Q: What does HSE06 hybrid DFT give for an interstitial H2O (molecular or as 2 OH) in a-In-Ga-Zn-O with In:Ga:Zn = 1:2:1 (Fermi level at EC, referenced to water vapour) (remark: a learned potential made the glass; not checked against measurements, and a related check on crystals missed; without dispersion)?
A: The std. dev. of E_form over void-side sites for two hydroxyls at q = 0 is 0.33 eV and the standard deviation over sites beside voids of the formation energy, charge 0, intact molecule is 0.23 eV.

Q: What does r2SCAN meta-GGA give for the molecular O₂ interstitial defect in amorphous InZnO (In/Zn = 2/1) (Fermi energy at the conduction band edge, relative to gaseous O₂) (remark: a learned potential made the glass; not checked against measurements, and a related check on crystals missed; without dispersion)?
A: The standard deviation of the defect formation energy over void-adjacent sites (q = 0) is 0.29 eV.